Computed values

[r2SCAN] Mn2CuGa4 (I4/mmm): magnetization = 0.67 T, spin polarization of the density of states at the Fermi level = 0.0 %
[r2SCAN] LaNiGe (I4_1md): single-crystal elastic constant C11 = 140 GPa, single-crystal elastic constant C12 = 64.6 GPa, single-crystal elastic constant C13 = 71.2 GPa, single-crystal elastic constant C33 = 151 GPa, single-crystal elastic constant C44 = 28.8 GPa, single-crystal elastic constant C66 = 37.8 GPa